Calculated properties

- HgZnTe2 (space group P-4m2), (112) surface, ending in Te over HgZn: r2SCAN+rVV10 Te surface-atom displacement along the outward normal, referenced to the slab center 0.23 angstrom
- CuInSeS (space group Cc), (010) surface, ending in Se over In: DFT-r2SCAN Se surface-atom displacement along the outward normal, referenced to the slab center 0.01 angstrom
- B2 YRh (space group Pm-3m), (100) surface, ending in half a plane of Rh over Y: DFT-r2SCAN Rh surface-atom displacement along the outward normal, referenced to the slab center -0.49 angstrom
- In2GaAs3 (space group #119), (116) surface plane, outermost layer In2GaAs3, subsurface In2GaAs3: r2SCAN+rVV10 In surface-atom displacement along the outward normal, referenced to the slab center -0.42 angstrom, Ga surface-atom displacement along the outward normal, referenced to the slab center -0.55 angstrom